Simulation summary

crystal  space group  functional  volume [Å³/atom]
Cu2InBSe4  I-4  HSE06  20.8
ordered Ga0.75Al0.25P  I-42m  LDA  20.1